First-principles data

Calculations on vacancy-compensated Sr-doped Pca2₁ HfO2, Sr on 3.12% of cation sites and vacancies on 1.56% of O sites ((001) film, -3% biaxial strain, Hf31SrO63 SQS cell, homogeneous polarization switching with polar and spacer layers interchanged) with HSE06 on r²SCAN+rVV10 geometries yield a calculated bandgap (at the transition state) of 5.55 eV. Calculations on tetragonal (P42/nmc) ZrO2 with La on 12.5% of the cation sites and compensating vacancies on 3.12% of the O sites (clamped to the polar phase's (001) plane at +2% biaxial strain, in its own lowest orientation, one quasi-random Zr28La4O62 cell) with LDA (remark: not checked against measurements; the tetragonal cell is distorted, and is tetragonal only on average) yield a calculated bandgap (counting any defect levels) of 3.70 eV. Calculations on zinc blende GaN with Mg on 4.17% of the cation sites and O on 4.17% of the anion sites (stress-free, one quasi-random Ga46Mg2N46O2 cell) with HSE06 on r²SCAN+rVV10 geometries (remark: this method missed its lab check) yield a calculated bandgap (counting any defect levels) of 2.99 eV. With HSE06 on r²SCAN+rVV10 geometries, we obtain for vacancy-compensated In-doped Pca2₁ ZrO2, In on 12.5% of cation sites and vacancies on 3.12% of O sites (zero external stress, single Zr28In4O62 SQS cell, concerted ferroelectric switching by O migration across the cation layers via Pbcm) a calculated bandgap (at the transition state) of 4.73 eV. With HSE06 on r²SCAN+rVV10 geometries, we obtain for a perovskite cell of 8 SrZrO3 units with 4 of its strontium atoms replaced by barium (one quasi-random cell, stress-free, space group Pmm2) (remark: not checked against measurements) a calculated bandgap of 5.02 eV. Calculations on perovskite SrTiO3:In,Ta (1 In_Ti + 1 Ta_Ti per 8 f.u.) (stress-free P1 structure, lowest-energy arrangement identified) with DD-PBE0 on r²SCAN+rVV10 geometries (remark: not checked against measurements; functionals give different space groups) yield a calculated bandgap of 3.60 eV. Calculations on the polar Pca2₁ phase of HfO2 with 25 cat.% Ce (zero stress, single Hf24Ce8O64 SQS, homogeneous polarization switching via the tetragonal phase) with HSE06 on r²SCAN+rVV10 geometries (remark: the tetragonal structure is distorted) yield a calculated bandgap (at the transition state) of 3.80 eV. Calculations on wurtzite AlN with Be on 25% of the cation sites and Hf on 25% of the cation sites (stress-free, one quasi-random Al24Be12Hf12N48 cell) with r2SCAN (remark: the same calculation in HSE06 missed its lab check) yield a calculated bandgap (counting any defect levels) of 2.79 eV.